DFT results

| Formula | Symmetry | System | Method | Strain energy Es [meV per atom] | Average of the two in-plane principal stresses (tension taken as positive) [GPa] |
|---|---|---|---|---|---|
| RhCo7 | #225 | +4.5% isotropic strain within the (001) plane | PBEsol | 30.50 | 8.625 |
| ordered GeSe0.5Te0.5 | #8 | +1.5% isotropic strain within the (001) plane | PBEsol | 2.375 | 1.108 |